Computed values

When Nb substituting for W (site 1 of 5) in W5GeSi9 (I4mm) (20% Nb) is calculated with r2SCAN+SOC, the DOS within ~0.4 eV of E<sub>F</sub> is 0.176 states/eV per atom.

We ran DFT (PBEsol) on WTi<sub>2</sub>C<sub>2</sub> (R3m) and found that its DOS within ~0.4 eV of E<sub>F</sub> is 0.365 states/eV per atom.

We ran r2SCAN+rVV10 on a neutral La vacancy (next to 2 Bi, 1 Co, 4 La and 3 Sn) in La4CoSnBi (P21/m) (28-atom cell) and found that its DOS within ~0.4 eV of E<sub>F</sub> is 0.540 states/eV per atom.

When Cd substituting for Zn in ZnMn2Te4 (I41/amd) (1 in 4) is calculated with hybrid DFT (HSE06), the DOS within ~0.4 eV of E<sub>F</sub> is 0.318 states/eV per atom, the spin polarization ratio near the Fermi energy is 92.85 %, the total spin moment per cell is 32 μB and the maximum local spin moment is 4.444 μB.

When neutral Vac<sub>Sr</sub> in Zn<sub>9</sub>CaSr<sub>2</sub> (C2/m) (36 atoms per supercell) is calculated with DFT (PBEsol), the DOS within ~0.4 eV of E<sub>F</sub> is 0.474 states/eV per atom.

When Cu<sub>6</sub>PtPdCd<sub>4</sub> (R-3m) is calculated with DFT (PBEsol), the DOS within ~0.4 eV of E<sub>F</sub> is 0.294 states/eV per atom.

We ran r2SCAN+SOC on neutral Cu<sub>Pt</sub> (5-fold site) in Ga<sub>4</sub>CuPt<sub>3</sub>Y<sub>2</sub> (P-4m2) (30 atoms per supercell) and found that its DOS within ~0.4 eV of E<sub>F</sub> is 0.480 states/eV per atom.

When neutral Vac<sub>W</sub> (site 1 of 2) in W<sub>2</sub>NbTiN<sub>4</sub> (Amm2) (24 atoms per supercell) is calculated with DFT (r2SCAN), the DOS within ~0.4 eV of E<sub>F</sub> is 0.233 states/eV per atom.

When Hg<sub>Zn</sub> in ZnPt<sub>4</sub>La (Cmmm) (1/6 substitution) is calculated with OFR2, the DOS within ~0.4 eV of E<sub>F</sub> is 0.426 states/eV per atom.

We ran DFT (r2SCAN) on AlRh<sub>9</sub>V<sub>2</sub> (P4/mmm) and found that its DOS within ~0.4 eV of E<sub>F</sub> is 0.756 states/eV per atom.

We ran hybrid DFT (HSE06) on Pb<sub>Mg</sub> in Pd<sub>9</sub>Mg<sub>2</sub>Ca (P4/mmm) (1/4 substitution) and found that its DOS within ~0.4 eV of E<sub>F</sub> is 0.519 states/eV per atom.

When neutral C<sub>i</sub> in Al<sub>2</sub>Hf<sub>6</sub>N (Fm-3m) (36 atoms per supercell) is calculated with hybrid DFT (HSE06), the DOS within ~0.4 eV of E<sub>F</sub> is 0.534 states/eV per atom.

When N<sub>C</sub> in Sc<sub>8</sub>C<sub>3</sub>Se<sub>3</sub>O (R-3m) (1/6 substitution) is calculated with DFT (PBEsol), the DOS within ~0.4 eV of E<sub>F</sub> is 0.415 states/eV per atom.

We ran DFT (r2SCAN) on Cu2MnGeSe4 (I-42m) and found that its DOS within ~0.4 eV of E<sub>F</sub> is 0.078 states/eV per atom, its spin polarization ratio near the Fermi energy is 25.21 % and its maximum local spin moment is 4.406 μB.

We ran DFT-LDA on ZnPd<sub>2</sub>Y<sub>3</sub> (P-3m1) and found that its DOS within ~0.4 eV of E<sub>F</sub> is 0.694 states/eV per atom.

When Rh5PtAl6 (C2/m) is calculated with EV93, the DOS within ~0.4 eV of E<sub>F</sub> is 0.338 states/eV per atom.

We ran DFT (r2SCAN) on Rh<sub>3</sub>MgB (Pm-3m) and found that its DOS within ~0.4 eV of E<sub>F</sub> is 0.744 states/eV per atom.

We ran vdW-DF3-opt2 on Zr<sub>Ta</sub> in L12 Rh<sub>3</sub>Ta (Pm-3m) (1/8 substitution) and found that its DOS within ~0.4 eV of E<sub>F</sub> is 0.655 states/eV per atom.

When Bi<sub>Sn</sub> (next to 1 S and 5 Se) in SnVS<sub>2</sub>Se<sub>2</sub> (Pm) (25% Bi substitution) is calculated with r2SCAN+D3(BJ), the DOS within ~0.4 eV of E<sub>F</sub> is 0.407 states/eV per atom, the spin polarization ratio near the Fermi energy is 54.21 %, the total spin moment per cell is 3.528 μB and the maximum local spin moment is 1.267 μB.

We ran vdW-DF-cx on neutral Vac<sub>Cu</sub> in AuCuLaGe<sub>2</sub> (I-4m2) (25 atoms per supercell) and found that its DOS within ~0.4 eV of E<sub>F</sub> is 0.320 states/eV per atom.

We ran DFT (r2SCAN) on Sc substituting for Hf in HfWSi (Pnma) (1 in 8) and found that its DOS within ~0.4 eV of E<sub>F</sub> is 0.339 states/eV per atom.

When Bi<sub>Si</sub> (site 5 of 6) in VTi<sub>3</sub>Si<sub>8</sub> (C2) (1/24 substitution) is calculated with BEEF-vdW, the DOS within ~0.4 eV of E<sub>F</sub> is 0.463 states/eV per atom.

We ran r2SCAN+rVV10 on ZnNi<sub>4</sub>Y<sub>2</sub>As<sub>3</sub> (P-4m2) and found that its DOS within ~0.4 eV of E<sub>F</sub> is 0.519 states/eV per atom.

We ran hybrid DFT (HSE06) on Au substituting for Co (4-fold site) in Ti4Co7Ge6 (Im-3m) (1 in 14) and found that its DOS within ~0.4 eV of E<sub>F</sub> is 0.519 states/eV per atom.

When VTi<sub>5</sub>C<sub>2</sub>N<sub>4</sub> (Cm) is calculated with DFT (PBEsol), the DOS within ~0.4 eV of E<sub>F</sub> is 0.385 states/eV per atom.

When Pd7Au5 (C2/m) is calculated with DFT (r2SCAN), the DOS within ~0.4 eV of E<sub>F</sub> is 1.161 states/eV per atom.

We ran hybrid DFT (HSE06) on NbTi<sub>2</sub>Si<sub>2</sub> (P4/mbm) and found that its DOS within ~0.4 eV of E<sub>F</sub> is 0.372 states/eV per atom.

When neutral Ge<sub>Rh</sub> (11-fold site) in Rh<sub>3</sub>ZrGe<sub>2</sub> (P6<sub>3</sub>/mmc) (36 atoms per supercell) is calculated with DFT (r2SCAN), the DOS within ~0.4 eV of E<sub>F</sub> is 0.407 states/eV per atom.

When neutral Fe<sub>Co</sub> (14-fold site) in AlCoFe (P3m1) (36 atoms per supercell) is calculated with MS-PBEl, the DOS within ~0.4 eV of E<sub>F</sub> is 0.646 states/eV per atom, the spin polarization ratio near the Fermi energy is -17.94 %, the total spin moment per cell is 36.7 μB and the maximum local spin moment is 2.648 μB.

When PdCeSb<sub>2</sub> (P4/nmm) is calculated with DFT (r2SCAN) (remark: doubtful: the average over energy may be far from the value at the Fermi level itself, and can even change the other way), the DOS within ~0.4 eV of E<sub>F</sub> is 1.596 states/eV per atom.

When neutral antisite vanadium on the Cr sublattice (14-fold site) in Cr<sub>3</sub>V<sub>2</sub> (I4/mmm) (25 atoms per supercell) is calculated with DFT (r2SCAN), the DOS within ~0.4 eV of E<sub>F</sub> is 0.843 states/eV per atom.

When a neutral Ru interstitial in Y3Ru3Zn8 (C2/m) (28-atom cell) is calculated with r2SCAN+D3(BJ), the DOS within ~0.4 eV of E<sub>F</sub> is 0.547 states/eV per atom.